Computed values

At the DFT (r2SCAN) level, SrMg2Au2In2 (R-3m) shows a density of states within about 0.2 eV of the Fermi energy of 0.369 states/eV per atom.
According to MS1, Fe13Ge3 (Pm-3m) has a density of states within about 0.4 eV of the Fermi energy of 0.804 states/eV per atom, a spin polarization around the Fermi energy of -20.93 % and a largest atomic spin magnetic moment of 2.463 Bohr magnetons.
According to PBEsol+DMFT, tetragonal manganous chloride (MnCl2) (No. 125) has a calculated band-gap energy of 5.04 eV.
According to DFT (r2SCAN), tetragonal Rh2CoAl3 (No. 123) has a volume per atom of 12.6 Å3/atom.
According to rev-vdW-DF2, 1T-VS2 (P-3m1) (at 6 GPa) has a volume per atom of 15.2 Å3/atom.
According to BEEF-vdW, tetragonal Pt4Ni5 (No. 139) (+1.6% equibiaxial strain in (001)) has a density of states within about 0.2 eV of the Fermi energy of 1.577 states/eV per atom, a spin polarization around the Fermi energy of -59.19 % and a largest atomic spin magnetic moment of 0.780 Bohr magnetons.
According to OFR2, A15 V3Pd (No. 223) has a heat of formation of -0.15 eV per atom.
At the HSE03 level, monoclinic Ba2Au2Zn (No. 12) (-0.8% equibiaxial strain in (001)) shows a density of states within about 0.2 eV of the Fermi energy of 0.614 states/eV per atom.